DFT results

crystal & symmetry & system & method & net spin magnetic moment m$_{s}$ at defect charge 0 [Bohr magnetons] & net spin magnetic moment m$_{s}$ at defect charge -2 [Bohr magnetons] \\
\hline
HfO$_{2}$ & Pca2$_{1}$ & pair made of magnesium on the hafnium site and zirconium on the hafnium site (MgHf–ZrHf) & HSE06 & 0 & 0 \\